DFT results

the aqueous cleavage of the Ge-Si bond of GeH3-SiH3 (a cluster model of SiGe) by NH2O⁻, 3 further explicit waters, etchant at 1 mol/L, direct path with no adduct | PBE0-D3(BJ)/SMD//B3LYP-D4 (remark: this method missed its lab check; no saddle was found, so a constrained structure stands in for it) | ΔG(TS1) vs. separated reactants (Ge-O forms, Ge-Si breaks, 25 °C): 109.2 kJ mol⁻¹
HF₂⁻ attack on a GeH(SiH₃)₂-OH cluster representing SiGe with Ge–O bond rupture in aqueous medium, 3 added explicit waters, c(etchant) = 1 mol/L, along the associative path | r2SCAN-D4/SMD//B3LYP-D4 (remark: this method missed its lab check; no saddle was found, so a constrained structure stands in for it) | ΔG‡(TS1) vs. separated reactants (Ge–F formation, 25 °C): 46.4 kJ mol⁻¹ | ΔG(separated reactants → Ge-O cleavage TS3) at 25 °C: 26.6 kJ mol⁻¹
oxidation of the Si-Si bond in the silicon cluster model SiHF₂-SiH₃ by H₂SO₅ in aqueous solution, +3 explicit H2O, [preassociated etchant] = 1 M, stepwise oxidation | PBE0-D3(BJ)/SMD//B3LYP-D4 (remark: this method missed its lab check; in ωB97M-V/SMD it lies below a neighboring minimum, so is no barrier from that side) | relative Gibbs energy of TS1 (Si-O bond forming and H transfer, 25 °C, separated reactants taken as zero): 43.2 kJ mol⁻¹
oxidation of the Si–Si bond in the silicon cluster model Si(SiH₃)₃-SiH₃ by ClO⁻ in aqueous solution, 1 M etchant, +3 explicit H2O, multi-step oxidation | r2SCAN-D4/SMD//B3LYP-D4 (remark: this method missed its lab check; no saddle was found, so a constrained structure stands in for it) | ΔG‡(TS1) vs. separated reactants (Si–O formation, 25 °C): 41.4 kJ mol⁻¹
the aqueous oxidation of the Ga-As bond of Ga(OH)2(H2O)-AsH2 (a cluster model of GaAs) by H2O2 with H3O⁺, 3 further explicit waters, etchant at 1 mol/L, its parts already together, multistep oxidation | LC-ωPBE-D3(BJ)/SMD//B3LYP-D4 (remark: this method missed its lab check; includes the metal's uptake of water; the metal may hold too few waters) | relative Gibbs energy of TS1 (Ga-O bond forming and H transfer, 25 °C, separated reactants taken as zero): 12.9 kJ mol⁻¹ | relative Gibbs energy ΔG of the intermediate (bond uncleaved, incoming non-water group bound to the metal, 25 °C, separated reactants as zero): -34.6 kJ mol⁻¹ | Gibbs energy of the second transition state relative to the separated reactants (Ga-O forms, As-O forms, Ga-As breaks, O-O breaks and 2 H transfers, 25 °C): 93.0 kJ/mol
aqueous scission of the silicon–nitrogen bond in Si(NH₂)₃-N(CH₃)SiH₃ (a molecular model for SiCN) by HF in the presence of H₃O⁺, 3 extra explicit H2O, [preassociated etchant] = 1 M, associative mechanism | r2SCAN-D4/SMD//B3LYP-D4 (remark: this method missed its lab check; no saddle was found, so a constrained structure stands in for it) | ΔG‡(TS1) vs. separated reactants (Si–O formation, 25 °C): -30.9 kJ mol⁻¹
SiF₃-Si(SiH₃)(GeH₃)₂ as a SiGe cluster model, Si-Si bond oxidized by HO₂⁻(aq), 1 M etchant, +3 explicit H2O, multi-step oxidation | r2SCAN-D4/SMD//B3LYP-D4 (remark: this method missed its lab check; no saddle was found, so a constrained structure stands in for it) | ΔG‡(TS1) vs. separated reactants (Si–O formation, 25 °C): 24.0 kJ mol⁻¹
B–O bond cleavage in BF₂-OSi(OH)₃ (a borosilicate glass cluster model) by H₂F₃⁻ in aqueous solution, 3 added explicit waters, c(etchant) = 1 mol/L, along the associative path | r2SCAN-D4/SMD//B3LYP-D4 (remark: this method missed its lab check; no saddle was found, so a constrained structure stands in for it) | free energy of TS1 with respect to the isolated reactants at 25 °C (B–O formation with 2 H transfers): 4.5 kJ mol⁻¹
aqueous-phase reaction of OH⁻ and N(CH₃)₄⁺ with the silicon cluster model SiH₂F-SiH₃ that breaks the Si–Si bond, 3 extra explicit H2O, [preassociated etchant] = 1 M, associative mechanism | PBE0-D3(BJ)/SMD//B3LYP-D4 (remark: this method missed its lab check; no saddle was found, so a constrained structure stands in for it; in ωB97M-V/SMD it lies below a neighboring minimum, so is no barrier from that side) | ΔG‡(TS1) vs. separated reactants (Si–O formation, 25 °C): 24.5 kJ mol⁻¹
aqueous cleavage of the Ge-Ge bond of Ge(OGeH3)(GeH3)2-GeH3 (a cluster model of germanium under its native oxide) by F⁻, reactants plus 3 explicit H2O, etchant conc. 1 M, direct non-adduct route | PBE0-D3(BJ)/SMD//B3LYP-D4 (remark: this method missed its lab check; no saddle was found, so a constrained structure stands in for it) | free energy of TS1 (forming Ge-F, breaking Ge-Ge) relative to isolated reactants at 25 °C: 126.4 kJ mol⁻¹
hydrolysis of the Ge–S bond in the GeS₂ cluster model GeH₂(OH)-SGeH₃ by H2O in aqueous solution, associative pathway in pure water, 3 extra explicit H2O | ωB97M-V/SMD//B3LYP-D4 (remark: this method missed its lab check; in ωB97M-V/SMD it lies below a neighboring minimum, so is no barrier from that side) | free energy of TS1 with respect to the isolated reactants at 25 °C (Ge–O formation with 2 H transfers): 88.5 kJ mol⁻¹
Si–N scission by HF₂⁻(aq) at SiF₂-NH in cyclo-SiF₂NH(SiH₂NH) (Si3N4 cluster model), 3 added explicit waters, c(etchant) = 1 mol/L, along the associative path | LC-ωPBE-D3(BJ)/SMD//B3LYP-D4 (remark: this method missed its lab check; in ωB97M-V/SMD it lies below a neighboring minimum, so is no barrier from that side) | ΔG‡(TS1) vs. separated reactants (Si–F formation, 25 °C): 32.5 kJ mol⁻¹